Computed values

Within PBEsol, the (100) surface plane of Ti2NiAs (P21/m) (9.3 Å film) is found to have a work function φ of 4.2 eV. Cs2SrSn2Se4 (C2/m) was studied in PET-MAD-S 1.6 (machine-learned potential), where its modulus of rigidity (Hill average) equals 9.31 GPa, its Young's modulus E in the Hill approximation equals 24.20 GPa, its Voigt-Reuss-Hill Poisson ratio ν_VRH equals 0.299, its polycrystalline longitudinal sound velocity equals 2.625 km/s, its polycrystalline transverse sound velocity equals 1.405 km/s and its Debye temperature Θ_D from the average sound velocity equals 142.2 K. Within rev-vdW-DF2+U+SOC, a (11-20) surface slab of YHfP2 (about 8 Å thick (on the ordered crystal's own axes)) is found to have a work function φ of 4.0 eV. Within HSE06, the neutral V(Tl) defect in Tl2SeBr6 (I4/m) (36-atom cell, from the pure elements) (remark: doubtful: it includes the strain energy of another functional's geometry) is found to have a formation enthalpy of 3.2 eV.